{"compound": "cubic Li1 Pd2 Sn1", "space_group": "Fm-3m", "system": "iron substituting for palladium (FePd), substituted fraction x = 1/16", "method": "r2SCAN meta-GGA", "density of states within about 0.4 eV of the Fermi energy [states/eV per atom]": 0.385, "spin polarization around the Fermi energy [%]": -4.26, "total magnetization of the cell [Bohr magnetons]": 1.945, "largest on-site spin moment [Bohr magnetons]": 2.547}
{"compound": "monoclinic Ni1 Pt2 Ru1 Si4", "space_group": "Pm", "method": "DFT (PBEsol)", "density of states within about 0.4 eV of the Fermi energy [states/eV per atom]": 0.324}
{"compound": "Ta2NbC3", "space_group": "Immm", "system": "Mn substituting for Ta, 25% Mn", "method": "DFT-LDA", "density of states within about 0.4 eV of the Fermi energy [states/eV per atom]": 0.457, "spin polarization around the Fermi energy [%]": 6.76, "total magnetization of the cell [Bohr magnetons]": 2.401, "largest on-site spin moment [Bohr magnetons]": 2.183}
{"compound": "cubic Li1 Mg2 Pt1", "space_group": "Fm-3m", "method": "optB88-vdW", "density of states within about 0.4 eV of the Fermi energy [states/eV per atom]": 0.328}
{"compound": "tetragonal Ag1 In1 Mg6", "space_group": "P4/mmm", "system": "lithium substituting for magnesium (LiMg) (next to 4 In and 8 Mg), substituted fraction x = 1/24", "method": "DFT (PBE)", "density of states within about 0.4 eV of the Fermi energy [states/eV per atom]": 0.402}
{"compound": "cubic Au1 Ir1 Mo6", "space_group": "Pm-3", "method": "DFT (PBEsol)", "remark": "doubtful: the average over energy may be far from the value at the Fermi level itself, and can even change the other way", "density of states within about 0.4 eV of the Fermi energy [states/eV per atom]": 1.035}
{"compound": "A15 V3Si", "system": "neutral vanadium-on-silicon antisite, 32-atom simulation cell", "method": "DFT (PBE)", "remark": "doubtful: the average over energy may be far from the value at the Fermi level itself, and can even change the other way", "density of states within about 0.4 eV of the Fermi energy [states/eV per atom]": 1.124}
{"compound": "monoclinic Cd1 Ge4 Si1 Sr3", "space_group": "Cm", "method": "BLYP", "density of states within about 0.4 eV of the Fermi energy [states/eV per atom]": 0.239}